- OH-terminated α-cristobalite SiO₂(101), 4.9 single SiOH/nm², reaction O-GeH3* + O3 → O-GeH2(OOOH)* (oxidant's insertion; following O-H* + Ge2H6 → O-GeH3* + GeH4; the grafted Ge is bonded to one O of the surface; GeH3 = germyl), 1.63 nm² cell: rev-vdW-DF2//r2SCAN+rVV10 (remark: not checked against measurements) E_ads before reaction (negative = bound) -0.29 eV, E_rxn (product vs. separated reactants) -2.74 eV, E_rxn at the most stable site found (product vs. separated reactants) -3.00 eV